Calculated properties

SiF4 (C2/c), +2% biaxial strain in the (001) plane
functional: rVV10
remark: doubtful
directionally averaged hole effective mass (harmonic mean): 7.310 m₀

tantalum cobalt nickel silicide (Ta2CoNiSi2) (R-3m)
functional: HSE06
volume: 15.1 A^3/atom

MgB2GeO6 (R-3), +3% shear strain between [1-100] and [0001]
functional: G0W0+BSE
binding energy E_bind of the lowest momentum-direct exciton: 0.868 eV
energy of the lowest optically active exciton: 6.924 eV
refractive index at 589 nm including excitonic effects: 1.796

copper selenide (Cu3Se2) (R32), at 16 GPa
functional: HSE06
theoretical VBM–CBM gap: 0.00 eV

AgC2N3 (Pnma), at 6 GPa
functional: M06-HF
theoretical VBM–CBM gap: 10.15 eV

CdAl2O4 (P-42m), on the lattice of CdGa2O4
functional: HSE06
incompressibility: 87 GPa

CaFe2C2 (I4/mmm), at 2 GPa
functional: PBEsol
average DOS within approximately ±0.2 eV of the Fermi level: 0.554 states/eV per atom

manganese iron germanide (Mn2Fe3Ge) (P6_3/mmc)
functional: PET-OMat-S (machine-learned potential)
formation energy from the elements: 0.01 eV per atom

intermetallic Ti2Nb2IrCu (P4/mmm), on the lattice of Zr2Ti2IrCu
functional: r2SCAN+SOC
average DOS within approximately ±0.2 eV of the Fermi level: 1.065 states/eV per atom

intermetallic SrAlBi2 (P4/mmm)
functional: PET-OMAD-S (machine-learned potential)
volume: 28.2 A^3/atom

ordered In0.2Ga0.8Sb (Cm)
functional: HSE06
volume: 30.1 A^3/atom

beryllium cadmium sulfide (Be3CdS4) (P-43m), on the lattice of Be3ZnS4
functional: r2SCAN
modulus of rigidity (Hill average): 41.28 GPa
modulus of elasticity (Hill average): 110.7 GPa
c11: 157.9 GPa
c12: 94.27 GPa
c44: 49.14 GPa

rhodium bismuth selenide (RhBiSe) (P2_13), +3% biaxial strain in the (111) plane, other dimensions held
functional: sX-LDA
theoretical VBM–CBM gap: 0.31 eV

Pt7Pb (Fm-3m), -2% biaxial strain in the (110) plane
functional: SevenNet-0 (machine-learned potential)
volume: 16.4 A^3/atom

platinum lead phosphide (Pt5PbP) (P4/mmm)
functional: GAM
remark: without LO-TO splitting
highest-frequency Γ mode without LO–TO splitting: 343 cm⁻¹

Gd2AgZn (P4/mmm), -1% biaxial strain in the (001) plane
functional: PBEsol+U
average DOS within approximately ±0.2 eV of the Fermi level: 0.726 states/eV per atom
Fermi-surface average of v_F: 3.479 10⁵ m/s
spin polarization near E_F: 27.84 %
maximum atom-resolved spin moment: 7.028 Bohr magnetons

Hf2N2Se (P6_3/mmc), +0.8% biaxial strain in the (0001) plane
functional: HSE06
theoretical VBM–CBM gap: 1.45 eV

MnRh2Pb4 (P4/mmm)
functional: BLYP
remark: not the ground state
net spin moment: 0.00 μ_B/atom

cesium rubidium osmium oxide (CsRbOsO4) (I-4)
functional: PBEsol
c33: 18.59 GPa
c44: 2.02 GPa
Poisson's ratio (Voigt–Reuss–Hill average): 0.400

intermetallic AuAgIn2 (P3m1), at 2 GPa
functional: PBEsol
volume: 19.9 A^3/atom

PtIr3Rh4Mn4Si4 (P-43m)
functional: MACE-MPA-0 (machine-learned potential)
modulus of rigidity (Hill average): 22.80 GPa
modulus of elasticity (Hill average): 66.14 GPa
c11: 224.2 GPa
c12: 219.8 GPa
c44: 65.87 GPa
Poisson's ratio (Voigt–Reuss–Hill average): 0.450

sodium lanthanum lead oxide (NaLaPb2O6) (P4/mmm)
functional: SCAN
average DOS within approximately ±0.2 eV of the Fermi level: 0.186 states/eV per atom

beryllium cadmium sulfide (BeCd3S4) (I-42m), -1% uniaxial strain along [110]
functional: HSE06
mean transverse normal strain: 0.327 %

SiCoGe (Pnma)
functional: LDA
average DOS within approximately ±0.4 eV of the Fermi level: 0.594 states/eV per atom